AlZnY$_{3}$ in Cmcm by r2SCAN -> NN Y–Al separation 3.10 Å, NN Y–Zn separation 3.11 Å
TiSrTlCl$_{6}$ in Cc by r2SCAN+U+rVV10 -> NN Ti–Cl separation 2.41 Å, NN Sr–Cl separation 2.94 Å, NN Tl–Cl separation 3.07 Å
Pt$_{4}$Nb in Imma by r2SCAN -> NN Nb–Pt separation 2.69 Å, Pt–Pt nearest-neighbor distance 2.69 Å
PtPd$_{4}$Sc$_{5}$ in P4/mmm by r2SCAN -> NN Sc–Pt separation 2.84 Å, NN Sc–Pd separation 2.85 Å